r2SCAN+rVV10 predicts that the (110) face of Ag2HgGeSe3S (#8) (a half-occupied layer of Hg termination above Se) has an avg. surface energy γ_s of 0.39 J/m2 and a mean direction-averaged surface stress (tensile positive) of 0.1 N/m.

r²SCAN gives the (110) face of Bi2FeSbO8 (#65) (a half-occupied layer of Bi termination above 2 O) a local moment on the iron atoms nearest the surface of 3.60 Bohr magnetons.

r2SCAN+rVV10 with HSE06 band edges gives N replacing Se (N_{Se}) in Sr2Ge2Se5 (#14) (4e site (0.1, 0.09, 0.94)) a (+/0) level relative to the valence band maximum of 0.38 eV, a (+/0) level's depth below the conduction band minimum of 1.77 eV, a (0/-) level relative to the valence band maximum of 0.46 eV and a (0/-) level's depth below the conduction band minimum of 1.69 eV.

r²SCAN predicts that a random alloy of CuGa0.625B0.375S2 (I-42d) has a ΔE_f of -0.6 eV/atom.

r²SCAN predicts that a dilute As impurity in tetragonal Nb5Ge3 (remark: it replaces Ge; with a chemical potential of -1.01 eV for the replaced atom) has an E_sol relative to the pure solute element of -1.32 eV.

HSE06 predicts that Na on Sm's site in NaSmSe2 (R-3m) (remark: further charges may be stable; 4f levels left out) has a (0/2-) level relative to the valence band maximum of 0.53 eV and a (0/2-) level's depth below the conduction band minimum of 2.01 eV.

HSE06 predicts that F vacancy in BaSrAg2Te2F2 (P4mm) has a (+/0) level relative to the valence band maximum of 1.52 eV and a (+/0) level's depth below the conduction band minimum of 0.77 eV.

r2SCAN with HSE06 band edges gives Mg replacing Y (Mg_{Y}) in β-yttrium disilicate (#12) (remark: further charges may be stable) a zero-phonon line energy E_ZPL for capture of an electron by the defect with charge 0 of 4.92 eV, a lattice relaxation energy for electron capture by the 0 charge state of 1.47 eV, an average phonon energy for electron capture in charge state 0 of 70 meV, a lower bound on the HR factor for electron capture at charge 0 of 20.9, a classical barrier for electron capture by multiphonon emission at a center of charge 0 of 2.03 eV and an E_em (radiative e⁻ capture, initial charge 0) of 3.45 eV.

r2SCAN with HSE06 band edges gives Al replacing Si (Al_{Si}) in B20 ruthenium monosilicide a (0/-) level relative to the valence band maximum of 0.01 eV and a (0/-) level's depth below the conduction band minimum of 0.73 eV.

r²SCAN predicts that a disordered solid solution of CuGaSe1.5S0.5 (#122) has an average Cu–S nearest-neighbor distance of 2.29 Å, an average Cu–Se nearest-neighbor distance of 2.41 Å, an average Ga–S nearest-neighbor distance of 2.32 Å and an average Ga–Se nearest-neighbor distance of 2.42 Å.

r²SCAN predicts that the (010) face of LaCuMgFeO6 (#7) (2 O termination above MgO) has a surface energy γ of 1.1 J/m2.

r²SCAN gives Sc replacing Zr next to Ca replacing Zr (Sc_{Zr}–Ca_{Zr}) in monoclinic zirconia a binding energy (Ca_{Zr}^{2-} + Sc_{Zr}^{-} -> (Ca_{Zr}–Sc_{Zr})^{3-}, positive if bound) of -0.29 eV.